Formula	Symmetry	Theory	Intensity reflection coefficient at 450 nm [%]	Intensity reflection coefficient at 550 nm [%]	Intensity reflection coefficient at 633 nm [%]	Intensity reflection coefficient at 650 nm [%]
Mn3AuN	Pm-3m	DFT-r2SCAN	44	45	49	47